First-principles data

DFT-PBEsol predicts that a single H adatom on clean GaN(10-10) (remark: not checked against measurements) has an adsorption energy from the free atom (negative if bound) of -2.921 eV.
RPBE//rev-vdW-DF2 gives the reaction RhO(Cp)* → Rh(Cp)* + O* on Rh(211) (remark: a bond is so stretched that an adsorbate may be little more than its pieces; the barrier may be far too high, as the path may not begin at the reactant's lowest pose) an activation barrier from the adsorbed reactant of 0.49 eV.
HSE06 on r²SCAN geometries gives a Zn atom (bonded to 4 O; 3.41 Å from the defect) at interstitial H (charge -1; as H on metal; nearest metals In at 1.8 Å, Zn at 2.0 Å, Ga at 2.9 Å, Ga at 3.0 Å and Ga at 3.2 Å) in a-InGaZnO4 (remark: such values missed their lab check; a learned potential made the glass; usually not the lowest form at this charge; includes a lasting rearrangement of the glass) a quadrupole coupling C_Q of ⁶⁷Zn of -18.6 MHz.
r²SCAN with HSE06 band edges predicts that As on O's site in MgAl2O4 spinel [Fd-3m] (remark: this method missed its lab check on levels) has a zero phonon line (hole capture at charge -1) of 4.38 eV, a relaxation energy (hole capture at charge -1) of 1.21 eV, a mean phonon energy (hole capture at charge -1) of 76 meV, a lower bound on the Huang Rhys factor (hole capture at charge -1) of 16.0, a classical barrier to nonradiative capture (hole capture at charge -1) of 2.08 eV and an emission width at 300 K (hole capture at charge -1) of 0.75 eV.
r²SCAN-D4//ωB97X-D3(BJ) predicts that the gas-phase EI fragmentation TiCl3(NC4H8) + e⁻ → [TiCl2(NC4H8)]⁺ + Cl + 2e⁻ (ligand: pyrrolidino) (remark: not checked against measurements) has a thermochemical threshold energy at 0 K of 11.59 eV.
r²SCAN-D4//rev-vdW-DF2 predicts that solid Lu(C2H12B2N)3(thf) (C2H12B2N has SMILES [BH3-][N+]([BH3-])(C)C) (crystalline molecular solid, P21/c symmetry, primitive-cell Z = 4) (remark: the same calculation in rev-vdW-DF2 missed its lab check on differences between like compounds) has a static sublimation energy (no vibrations) of 132.0 kJ/mol, a sublimation enthalpy at 298 K (estimated as the static energy minus 2RT) of 127.0 kJ/mol and a D4 dispersion part of the static sublimation energy of 83.7 kJ/mol.
HSE06 ΔSCF on r²SCAN+rVV10 geometries gives a Hf atom (in ClH2HfO2; bonded to 2 O and Cl, and to 2 O of the surface) of the adsorbed product of the step O-HfCl2(OH)* + H2O → O-HfCl(OH)2* + HCl (earlier: HfCl4 binds at O-H and loses Cl as HCl, then H2O replaces the grafted group's Cl with OH, releasing HCl) on (101) surface of α-cristobalite SiO2 with a single-silanol density of 4.9 nm⁻² (coverage 0.61 × 10¹⁴ cm⁻²) (remark: its lab check passed, but had no case like this; its calibration, in a metal, may not carry over; the product may have lower forms; less sure for a transition metal in a compound) a core-level Hf 4f7/2 binding energy (from the vacuum level of the adsorbate-free surface, calibrated to one measured line) of 23.13 eV.
r²SCAN-D4//ωB97X-D3(BJ) predicts that the gas-phase ion-pair formation e⁻ + TiCl3(NHtBu) → TiCl2(NHtBu)⁺ (rearranged) + Cl⁻ + e⁻ (remark: not checked against measurements) has a thermochemical threshold energy at 0 K of 7.92 eV.